crystal & symmetry & theory & calculated electronic band gap [eV] \\
\hline
SnC$_{7}$ & No. 215 & HSE06 & 2.5 \\
CsRbLi2BrCl3 & Cm & HSE06 & 5.7 \\